Calculated properties

We ran r2SCAN with HSE06 band edges on Mg incorporated on the Al sublattice in barium scandium aluminum oxide (Ba$_{6}$Sc$_{2}$Al$_{4}$O$_{15}$) in P2/c, #13 (site 4g at 0.25 0.25 0.05) (remark: further charges may be stable) and found that its unpaired-electron count n$_{unp}$ at a net charge of 0 is 1 and its unpaired-electron count n$_{unp}$ at a net charge of -1 is 0.00.
When interstitial Mg in MgAgSb in I-4c2 is calculated with r2SCAN with HSE06 band edges (remark: further charges may be stable), the (1+/2+) thermodynamic transition level above the valence band edge is 0.28 eV, the (1+/2+) thermodynamic transition level below the conduction band edge is 0.01 eV, the (0/1+) thermodynamic transition level above the valence band edge is 0.29 eV and the (0/1+) thermodynamic transition level below the conduction band edge is 0.00 eV.